Computed values

Within r2SCAN+rVV10, Cs2Hg2UBr6 (C2/m) is found to have a Cs 5p PDOS per atom integrated over occupied states of 6.0, a normalized first moment of the occupied Cs 5p projected density of states about the VBM of -8.18 eV, a Hg 5d PDOS per atom integrated over occupied states of 10, a normalized first moment of the occupied Hg 5d projected density of states about the VBM of -5.12 eV, a U 6d PDOS per atom integrated over occupied states of 2.2 and a U 5f PDOS per atom integrated over occupied states of 2.9.
Within r2SCAN meta-GGA, LaNi2AsP (P4/nmm) is found to have a ΔEf of -0.98 eV atom⁻¹.
Within HSE06 hybrid DFT, Ba2HoInSe5 (Cmc21) (remark: 4f levels left out) is found to have a computed band gap of 2.05 eV.
Within r2SCAN+rVV10, C8H12N2S4 (P21/c) is found to have a ΔEf of -0.03 eV atom⁻¹.
Ba2RhZrO6 (Fm-3m) was studied in r2SCAN meta-GGA, where its shear modulus G equals 93.3 GPa, its modulus of elasticity equals 237 GPa, its Poisson's ratio ν equals 0.27, its volumetric mass density equals 6.84 g/cc, its K equals 171 GPa and its universal anisotropy index A^U equals 0.04.
TiSb3S8 (R-3m) was studied in r2SCAN+rVV10, where its small-sphere absorption in water over the 400–700 nm range equals 7.7 μm²/μm³ and its small-sphere absorption in water over the 700–1350 nm range equals 11 μm²/μm³.
Within r2SCAN meta-GGA, MnPt3Zn4 (I4/mmm) is found to have a net spin moment of 0.47 μ_B/atom.
Within HSE06 hybrid DFT, Mg30ZnNiO32 (P4/mmm) is found to have a maximum magnitude of the atomic-sphere moment μ(Ni) of 1.70 μ_B.